## ZnCN<sub>2</sub> in I-42d
mBJ results
remark: doubtful
reciprocal of the direction-averaged inverse hole effective mass: 1.931 m_0

## YLuF<sub>6</sub> in Fm-3m
DFT-PBEsol results
remark: doubtful
reciprocal of the direction-averaged inverse hole effective mass: 4.298 m_0

## WSSe in Pmma, freestanding sheet, 2-layer stack
rVV10 results
reciprocal of the direction-averaged inverse hole effective mass: 1.092 m_0

## Sn<sub>2</sub>S<sub>3</sub>Se in Cm, freestanding sheet, 2-layer stack
rev-vdW-DF2 results
reciprocal of the direction-averaged inverse hole effective mass: 0.457 m_0